SevenNet-l3i5 (machine-learned potential) gives In2Ti2O7 in C2/m (-1% biaxial strain in the (001) plane) an E_strained − E_unstrained of 1.567 meV per atom and a mean biaxial stress (tension positive) of -1.779 GPa.

DFT-HSE06 predicts that SrHOCl in P63mc has an effective mass of electrons of 0.41 m0.

DFT-PBEsol gives ScU3Cu8Si8 in I4mm (+3% biaxial strain in the (001) plane) a lattice parameter a of 5.758 Å, a unit cell dimension c of 18.50 Å, a density of 8.079 g/cm^3, a mean NN distance of 2.453 Å, a d_min(Cu–first shell) of 2.249 Å and a longest Cu bond length in the first coordination shell of 2.389 Å.

vdW-DF-C09 predicts that SrPb3Po4 in Pm-3m has a m_h* (harmonic average over directions) of 0.147 m0, a polycrystalline shear modulus in the Voigt-Reuss-Hill approximation of 22.57 GPa, a Young's modulus E in the Hill approximation of 57.00 GPa, an elastic stiffness c11 of 114.5 GPa and an elastic stiffness c12 of 2.81 GPa.